First-principles data

r2SCAN meta-GGA predicts that Ca2LaRuO6 [P-1] has a mean Bader basin volume (Ca) of 11.7 Å³, a mean Bader basin volume (La) of 17.9 Å³, a mean Bader basin volume (Ru) of 9.7 Å³ and a mean Bader basin volume (O) of 13.6 Å³. r2SCAN meta-GGA gives tetragonal Co2ScZr [P4/mmm] a mean Bader basin volume (Sc) of 11.0 Å³, a mean Bader basin volume (Zr) of 14.1 Å³ and a mean Bader basin volume (Co) of 19.6 Å³. r2SCAN meta-GGA gives orthorhombic Mo2Si5Ti4 [Ibam] a mean Bader basin volume (Ti) of 10.3 Å³, a mean Bader basin volume (Mo) of 16.2 Å³ and a mean Bader basin volume (Si) of 17.2 Å³. r2SCAN meta-GGA predicts that LaScPt2Si2 [P-3m1] has a mean Bader basin volume (La) of 21.9 Å³, a mean Bader basin volume (Sc) of 9.8 Å³, a mean Bader basin volume (Pt) of 25.3 Å³ and a mean Bader basin volume (Si) of 16.6 Å³. r²SCAN+rVV10 gives trigonal BiBr6MgTl [P-31c] a mean Bader basin volume (Tl) of 32.8 Å³, a mean Bader basin volume (Bi) of 22.1 Å³, a mean Bader basin volume (Mg) of 6.0 Å³ and a mean Bader basin volume (Br) of 40.3 Å³. r²SCAN+rVV10 gives trigonal arsenic monoselenide [P-3m1] a mean Bader basin volume (As) of 19.8 Å³ and a mean Bader basin volume (Se) of 26.2 Å³. r2SCAN meta-GGA gives tetragonal Co2Hf3Mn [P4/mmm] a mean Bader basin volume (Hf) of 14.1 Å³, a mean Bader basin volume (Mn) of 17.0 Å³ and a mean Bader basin volume (Co) of 17.5 Å³. r²SCAN+U gives orthorhombic FeGaO3 [Pna21] a mean Bader basin volume (Fe) of 7.8 Å³, a mean Bader basin volume (Ga) of 7.7 Å³ and a mean Bader basin volume (O) of 12.3 Å³.